First-principles data

* Cu1 Ge64 (space group R-3m, #166), temperature: 1200: PET-MAD, by classical dynamics mean linear thermal expansion from 300 K to 1200 K in dynamics under a universal potential 8.0 10⁻⁶/K